First-principles data

Compound; Space group; Case; Functional; Result
SnCoCuAu; P3m1; at 15 GPa; GGA-PBEsol; "near-Fermi-level density of states (DOS, window half-width ≈ 0.2 eV) 0.594 states/eV per atom; mean carrier speed at the Fermi energy 3.734 10⁵ m/s; intraband plasma frequency ωp (isotropic average) 4.254 eV; intraband plasma frequency ωp (E ∥ ab) 4.530 eV; Drude plasma frequency for light polarized along c 3.640 eV; product of resistivity and electron mean free path, averaged over directions 11.64 10⁻¹⁶ Ω m²"
La2Mg; Cmcm; +1% biaxial strain in the (001) plane, other dimensions held; GGA-PBEsol; "near-Fermi-level density of states (DOS, window half-width ≈ 0.2 eV) 1.145 states/eV per atom; E_strain 1.485 meV/atom; mean in-plane stress σ∥ (positive = tensile) 0.695 GPa"